Computed values

Calculations on Sr3CaCo4N4 in #47 with HSE yield a calculated lowest direct bandgap of 0.79 eV.
Calculations on Sb2Br5Cl in #1 with r²SCAN+rVV10 yield a magnetic moment of 0.00 μB/atom.
With r²SCAN+rVV10, we obtain for the (11-2) surface of K2InGaSn4 in Cc (remark: perhaps lowered by a distortion) a γ_surf of 0.63 J/m2.
Calculations on HfZrO4 in P21 with r²SCAN yield a ΔHf of -3.75 eV atom⁻¹.
Calculations on InTe in #225 with r²SCAN+rVV10 yield a spin polarization of the current (negative for minority spin) of 0.00 %, a square root of the Fermi-surface average of v_F² of 11.09 10⁵ m/s, a lowest plasma frequency ωp along any direction of 6.77 eV, an electron mean free path–resistivity product λρ_0 of 12.0 10⁻¹⁶ Ω m², a resistivity times electron mean free path along the axis where the product is smallest of 12.0 10⁻¹⁶ Ω m² and a ρ × λ (worst-case axis) of 12.0 10⁻¹⁶ Ω m².
With HSE, we obtain for BeAlSiO3N in Pca21 a calculated band gap of 4.38 eV.
With r²SCAN+rVV10, we obtain for Bi2Sn3Te6 (110) in #12 a γ_surf of 0.31 J/m2.
With HSE, we obtain for Cs3AsTe3 in #11 a calculated lowest direct bandgap of 1.42 eV.
With r²SCAN, we obtain for Al5O3(PO4)3 in #5 a static dielectric constant ε0 of 4.8.
With r²SCAN with the gap of HSE06, with independent particles, we obtain for Hf4Ni4Ga2SbAs in #82 a film extinction coefficient at 365 nm of 2.51 and an index of refraction of the film at 365 nm of 3.99.
With phonons at Γ and the response to a field (r²SCAN+rVV10), we obtain for W7MoTe16 in #187 (temperature: 900, bands: hse06, carriers: electrons, doping: 19) an εs (AMSET input) of 15.3 and an effective energy of the polar optical phonons of 27 meV.
Calculations on Pd6PH2 in #17 with r²SCAN yield an average volume per atom of 12.4 A^3/atom.
With r²SCAN, we obtain for PbO in #72 a modulus of elasticity in shear of 10 GPa and a tensile modulus of 26 GPa.
With r²SCAN, we obtain for Pt5InAs in #123 a 300 K resistivity of 8-nm-wide square nanowires calculated with the r²SCAN functional of 47.8 μΩ-cm.
With r²SCAN, we obtain for TaWC in #157 a modulus of elasticity in shear of 170 GPa and a tensile modulus of 432 GPa.
With r²SCAN+rVV10, we obtain for the (010) surface of ReAsSe in Pmn21 an E_vac − EF of 5.23 eV.